First-principles data

Formula  System  Functional  Remark  0 K thermochemical threshold energy [eV]
the gas-phase dissociative ionization e⁻ + HfF4(thf) → HfF4⁺ + THF + 2 e⁻  thf: tetrahydrofuran  PBE0-D3(BJ)//ωB97X-D3(BJ)  not checked against measurements  14.83
gas-phase reaction e + MnBr(CO)2 → Mn(CO)2 + Br⁺ + 2e  -  PBE0-D3(BJ)//ωB97X-D3(BJ)  not checked against measurements  15.32
the gas-phase ion-pair formation e⁻ + Hmmp → CH3OCH2C(CH3)OH⁺ + CH3⁻ + e⁻  parent molecule: 1-methoxy-2-methyl-2-propanol  r2SCAN-D4//ωB97X-D3(BJ)  not checked against measurements  9.35
gas-phase reaction e + TaCl4I → TaCl3I + Cl⁺ + 2e  -  PBE0-D3(BJ)//ωB97X-D3(BJ)  not checked against measurements  16.56